Rb4F7 in I23, #197 by r²SCAN -> volume 19.7 Å³/atom